{"compound": "(010) orthorhombic Hf5Ga surface", "space_group": "Cmmm", "system": "13.1 Å slab", "method": "LDA", "electronic DOS in a window of about ±0.2 eV centered on the Fermi energy [states/eV per atom]": 1.484}
{"compound": "(110) tetragonal Sc5RhIn4 surface", "space_group": "P4/mmm", "system": "8.9 Å slab", "method": "LDA", "remark": "doubtful", "electronic DOS in a window of about ±0.2 eV centered on the Fermi energy [states/eV per atom]": 0.914}
{"compound": "SrRu2SiP", "space_group": "I4mm", "system": "(100) surface, 4.1 Å film", "method": "r²SCAN+D3(BJ)-ATM", "electronic DOS in a window of about ±0.2 eV centered on the Fermi energy [states/eV per atom]": 0.643}
{"compound": "(010) orthorhombic CrCoP surface", "space_group": "Pnma", "system": "3.5 Å slab", "method": "HSE12", "electronic DOS in a window of about ±0.2 eV centered on the Fermi energy [states/eV per atom]": 0.166, "spin polarisation near the Fermi level [%]": 85.98, "maximum atom-resolved spin moment [μB]": 3.416}